Calculated properties

amorphous HfO2 on single-layer WSe2, W atom (bonded to 5 Se at 2.49 to 2.53 Å and 2 W at 3.09 to 3.11 Å; 2.5 Å from the defect's centre; 3.1 Å into the monolayer WSe2 from the interface) at a Se vacancy (charge 0; 1.6 Å into the monolayer WSe2 from the interface) in a stack by HSE06 on HSE06+D3(BJ) geometries (remark: one small model of the interface) -> ground-state IAO charge of W 0.28 e